- an isolated pair of neutral He and Zn atoms, lowest electronic state found, spin-unrestricted: scalar-relativistic r²SCAN net number of unpaired spins (1.2 Å apart) 0.00, net number of unpaired spins (1.3 Å apart) 0.00, net number of unpaired spins (1.4 Å apart) 0.00, net number of unpaired spins (1.5 Å apart) 0.00, net number of unpaired spins (1.6 Å apart) 0.00, net number of unpaired spins (1.8 Å apart) 0.00